Simulation summary

Formula & System & Theory & Remark & Result \\
\hline
Si(100)-(2×1), with one OH and one H on each dimer, and every OH on the same side of the row & band of the Si-O stretch of O bonded to Mo and Si (mixed with the Mo-O stretch of O bonded to Mo and Si; bend of OH bonded to Si; one mode per cell) at the reacting site after the step O-H* + MoO2Cl2 → O-MoO2Cl* + HCl, 1.2 nm² cell & PBEsol & the product may have lower forms & harmonic frequency 833 cm-1 \\
α-cristobalite SiO2(101) with 4.9 single silanols per nm² & band of the antisymmetric deformation of CH3 bonded to C (mixed with the scissor of CH2 bonded to two C; 2 modes per cell) at the reacting site after the step O-H* + Si(nPr)Cl3 → O-Si(nPr)Cl2* + HCl, 1.6 nm² cell & r²SCAN+rVV10 & such values missed their lab check in r2SCAN+rVV10; the product may have lower forms & intensity-weighted average harmonic wavenumber 1492 cm-1; harmonic band position after H → D exchange 1084 cm-1 \\